Crystal	Symmetry	Theory	Average DOS within approximately ±0.2 eV of the Fermi level [states/eV per atom]
CMo2N3Ta2	P3m1, #156	r2SCAN	0.291